Computed values

Compound & Symmetry & System & Theory & Remark & Result \\
\hline
gas-phase dissociation Ta(NEt)I3⁺ → Ta(NEt)I2 + I⁺ & - & - & ωB97M-V//ωB97X-D3(BJ) & not checked against measurements; includes a large, rough spin-orbit shift & dissociation energy at 0 K 4.74 eV \\
otherwise H-covered Si(001)-2×1 & - & reaction BCl3(g) → BCl2* + Cl* (dissociative adsorption) at the two atoms of one dimer (bare Si and bare Si), 2.36 nm² cell & rev-vdW-DF2//r2SCAN+rVV10 & not checked against measurements & energy of reaction, from isolated reactants to product -2.30 eV \\
the reaction CH3CH(CH)OH* → CH3CH(C)OH* + H* on Co(0001) & - & - & rev-vdW-DF2 & this method missed its lab check & activation barrier relative to the adsorbed reactant 0.23 eV \\
monoclinic HfO2 & P21/c & Sr on Hf's site next to interstitial H, net spin 1 μB at charge +2 and 0 μB at charge +1, in a metastable form at charge +1 & HISS & such values missed their lab check & energy of the effective phonon mode at charge +2, 1D configuration coordinate for the +2/+1 transition 27 meV; reorganisation energy λ for q = +1, starting at the q = +2 equilibrium geometry 1.50 eV; Huang–Rhys factor for lattice relaxation after the charge-state change +2 → +1, evaluated in charge state +1 45; energy of the effective phonon mode at charge +1, 1D configuration coordinate for the +2/+1 transition 29 meV; emission FWHM at 0 K for electron capture in charge state +2 0.56 eV \\
bare (110) face of tungsten & - & reaction Ru(chd)(CO)3 → C9H7O3Ru* + H* (by C-H scission; Ru(chd)(CO)3 = tricarbonyl(1,3-cyclohexadiene)ruthenium), 1.13 nm² supercell, gas pressure 10 Pa & transition-state theory on optB88-vdW//r2SCAN+rVV10 & r2SCAN+rVV10 missed its lab check on sticking probabilities; with estimated vibrations & base-10 logarithm of the unimolecular rate constant from the adsorbed state in s⁻¹ at 250 °C -1.6 \\
amorphous In-Ga-Zn-O (In:Ga:Zn = 2:1:1) & - & O atom (bonded to 2 In, 1 Ga and 1 Zn; 3.63 Å from the defect) at interstitial H (charge -1; as a hydroxyl; nearest metals Zn at 2.1 Å, Zn at 2.3 Å, Ga at 2.3 Å, In at 2.7 Å and In at 3.0 Å) & HSE06 on r2SCAN geometries & such values missed their lab check; a learned potential made the glass; it may ionize in a larger cell; metals trap two of the electrons, and in HSE06 such forms are almost never as stable as charge +1 & ¹⁷O QCC (C_Q) -2.44 MHz \\
gaseous ZrHCl2⁻ & - & triplet, anion of: dichlorohydridozirconium & ωB97X-D3(BJ) & a ground state's spin is unsure & harmonic vibrational wavenumber (mode 1 of 6, in increasing order) 68 cm⁻¹; harmonic vibrational wavenumber (mode 2 of 6, in increasing order) 116 cm⁻¹; harmonic vibrational wavenumber (mode 3 of 6, in increasing order) 298 cm⁻¹; harmonic vibrational wavenumber (mode 4 of 6, in increasing order) 304 cm⁻¹; harmonic vibrational wavenumber (mode 5 of 6, in increasing order) 332 cm⁻¹; harmonic vibrational wavenumber (mode 6 of 6, in increasing order) 1348 cm⁻¹ \\
amorphous SiO2 with a surface OH density of 4.1 nm⁻² & - & W atom (in a molecule with no bond to the surface; bonded to 6 C) of intact adsorbed W(CO)6, adsorbed at an areal density of 0.69/nm² & r2SCAN+rVV10 & one small patch, and a learned potential made the glass; the surface is metastable, as it has a lower form & W-C bond length (min) 2.00 Å; maximum W–C bond length 2.08 Å; height above the topmost non-hydrogen atom of the adsorbate-free surface 0.7 Å \\
cristobalite-like germanium diselenide & I-42d & N_Se defect & DFT-HSE06 & a lower state may be missing; not checked against measurements & ZPL position for electron capture by a center of charge 0 1.93 eV; Franck–Condon relaxation energy on electron trapping by the 0 charge state 0.51 eV; average phonon energy for electron capture in charge state 0 37 meV; lower bound on the Huang–Rhys factor S for electron capture in charge state 0 13.7; classical electron capture barrier for charge state 0 1.00 eV; peak emission energy Eem for electron capture at charge 0 (if radiative) 1.42 eV \\
Ru(PhEt)(chd) adsorbed on Ru(0001) precovered with 0.6 PhEt per nm² & - & 1.59 nm² cell, PhEt: ethylbenzene, chd: 1,3-cyclohexadiene & rev-vdW-DF2 & this method missed its lab check on clean surfaces & adsorption energy ΔE_ads (exothermic negative) -1.66 eV; weakening of adsorption relative to the clean surface (positive if weaker) 0.28 eV \\
PF3⁺ + Co(PF3)2 + 2e⁻ fragmentation channel of gas-phase Co(PF3)3 under electron impact & - & - & ωB97M-V//ωB97X-D3(BJ) & not checked against measurements; the double hybrid and the other functionals disagree & 0 K thermochemical threshold energy 12.83 eV \\
gaseous NbI & - & name: niobium monoiodide & PBE0-D3(BJ)//ωB97X-D3(BJ) & not checked against measurements; a ground state's spin is unsure & EA (adiabatic) 1.34 eV \\
InGaZnO4 (amorphous, low density, 5.24 g/cm³) & - & O atom (bonded to 2 In and 2 Zn at 1.89 to 2.19 Å), no defects, quench #8 & HSE06 on r2SCAN geometries & such values missed their lab check; a learned potential made the glass; the sign means little, as η is near 1 & ¹⁷O QCC (C_Q) -1.59 MHz \\
MoO(NH3)(OH)* → MoO(NH2)(OH)* + H* on the Mo/N-terminated β-Mo2N(001) surface & - & - & harmonic transition-state theory on RPBE//rev-vdW-DF2 & the barrier may be too low, as DFT didn't follow the whole path & log10(kf/s⁻¹) at 200 °C 1.8; log10(kf/s⁻¹) at 300 °C 3.6; log10(kf/s⁻¹) at 400 °C 4.9; log10 kb (s⁻¹ per site, unit coverages) at 300 °C 3.0 \\
the Σ49 (9-14)[11-2] symmetric tilt grain boundary in bcc Ta & - & - & DFT-PBEsol & the same calculation in r2SCAN missed its lab check; may depend on the cell's size & grain boundary energy 1.457 J m-2 \\
cobalt disilicide (CoSi2) & Fm-3m & CaF2-type, under uniaxial tensile stress along [110] & DFT-r2SCAN & - & E (small strain) 219 GPa \\
the reaction CH2CH* → C2H2* + H* on Ru/Si-terminated CsCl-type RuSi(110) & - & - & harmonic transition-state theory on RPBE//rev-vdW-DF2 & - & log10(kf/s⁻¹) at 200 °C 5.0; log10(kf/s⁻¹) at 300 °C 6.4; log10(kf/s⁻¹) at 400 °C 7.4; log10 kb (s⁻¹ per site, unit coverages) at 300 °C 10.1 \\
antipolar orthorhombic (Pbca) ZrO2 where Mo fills 12.5% and charge-compensating vacancies fill 6.25% of the cation sites & - & fully relaxed, single Zr26Mo4O64 SQS & r2SCAN+rVV10 & not checked against measurements & relative energy with respect to the ferroelectric Pca2_1 phase 17.5 meV per formula unit \\
imidazole adsorbed on hydroxylated monoclinic ZrO2(-111), with 4.5 bridging OH per nm² & - & molecular adsorbate, areal density 0.75 nm⁻² & r2SCAN+rVV10 & - & total Bader charge summed over the adsorbate atoms, net of nuclear charge 0.05 e; vacuum level shift upon adsorption -1.00 eV \\
ligand-exchange pathway from Ni(CH2CHCH2)2 + Zn(C2H5)2 to Ni(CH2CHCH2)(C2H5) + Zn(CH2CHCH2)(C2H5) in the gas phase & - & - & r2SCAN-D4//ωB97X-D3(BJ) & not checked against measurements & enthalpy change from reactants to products at 298 K 94.2 kJ/mol \\
non-crystalline MgSiO3 & - & reaction Si-O + HF → Si-F + H-O of one molecule with one Si-O bond, for cleavage of one typical Si–O bond of length 1.62 Å, Si center bound to 4 O, departing O bound to 1 Si and 2 Mg, angles at O of 98° and 130° to the bond & PBE0-D3(BJ) on r2SCAN+rVV10 geometries & barely checked against measurements; a learned potential made the glass; other bonds change too; probably about 0.2 eV too low, to judge by coupled cluster on molecules; the search is unsure in glasses with a metal; the highest of 2 saddles & E(TS) − E(free molecule) − E(empty glass) 1.49 eV \\
amorphous In-Ga-Zn oxide (In:Ga:Zn = 3:1:2) & - & O atom (bonded to 2 In and 1 Zn; 3.42 Å from the defect) at an O vacancy (charge 0; the missing O was bonded to 1 In, 2 Ga and 1 Zn; nearest metals In at 1.7 Å, Ga at 2.0 Å, Zn at 2.1 Å, Ga at 2.2 Å and In at 3.7 Å) & DFT-r2SCAN & such values missed their lab check; a learned potential made the glass; it may ionize in a larger cell & ¹⁷O QCC (C_Q) 5.11 MHz; quadrupole asymmetry parameter η 0.31 \\
cleavage of the germanium–hydrogen bond by aqueous F⁻ in germanium modeled as a GeH(GeH3)2–H cluster & - & direct mechanism with no adduct intermediate, 2 additional explicit waters, etchant concentration 1 mol/L & r2SCAN-D4/SMD//B3LYP-D4 & this method missed its lab check & complexation free energy at 25 °C (reactant complex minus separated reactants) 28.8 kJ/mol; relative Gibbs free energy of the TS for Ge–F formation, Ge–H cleavage and H transfer at 25 °C (separated reactants = 0) 147.8 kJ/mol; G_rel of the product complex (25 °C, reference: infinitely separated reactants) 39.1 kJ/mol \\
the gas-phase reaction TaCl4(NMe2) → TaCl4 + NMe2 & - & - & PBE0-D3(BJ) & not checked against measurements & BDE at 298 K 296.9 kJ/mol; molar reaction entropy Δ_rS_m at 298 K and 1 bar 184 J/(mol K) \\